r²SCAN+rVV10 predicts that Ba6Bi2PN (P21/c) has an electron effective mass of 0.66 electron masses.